Simulation summary

| Formula | Space group | Case | Theory | Remark | Specific surface energy [J m⁻²] |
|---|---|---|---|---|---|
| RbAu₂PSe₄ | I222 | (1 0 0)-oriented surface, thickness t = 12.8 Å | TM | doubtful: it includes the strain energy of another functional's geometry | 0.3 |